{"formula": "Li3FeSiO5", "sg": "P1", "xc": "PBE+U", "formation energy per atom [eV atom⁻¹]": -2.33}
{"formula": "rhombohedral Li₃Ni₅O₈", "sg": "R-3m", "xc": "r2SCAN+U", "formation energy per atom [eV atom⁻¹]": -1.42}
{"formula": "rhombohedral LiBeAs", "sg": "R3m", "xc": "r2SCAN", "formation energy per atom [eV atom⁻¹]": -0.54}
{"formula": "tetragonal NaAlTe₂", "sg": "I-42d", "xc": "HSE06", "formation energy per atom [eV atom⁻¹]": -0.83}
{"formula": "monoclinic Ca₂TaMoO₆", "sg": "P2₁/m", "xc": "r2SCAN+U", "formation energy per atom [eV atom⁻¹]": -3.08}
{"formula": "Gd2Ir6Be11", "sg": "R-3m", "xc": "r2SCAN", "formation energy per atom [eV atom⁻¹]": -0.54}
{"formula": "tetragonal Ta₃Ni₁₁Se₂", "sg": "I4/mmm", "xc": "r2SCAN+rVV10", "formation energy per atom [eV atom⁻¹]": -0.28}
{"formula": "tetragonal MgSn", "sg": "P4/mmm", "xc": "PBE", "formation energy per atom [eV atom⁻¹]": -0.12}